First-principles data

PET-MAD-S 1.6 (machine-learned potential) gives Ta4Mo3Ir (Pmmm) an incompressibility of 197 GPa. PET-OMat-S (machine-learned potential) predicts that Mg2NbO3 (P-3m1) has an incompressibility of 186 GPa. HSE06 predicts that CoMn2NbO6 (P1) has an incompressibility of 154 GPa. r2SCAN predicts that CaAgAs (I4_1md) has an incompressibility of 60 GPa.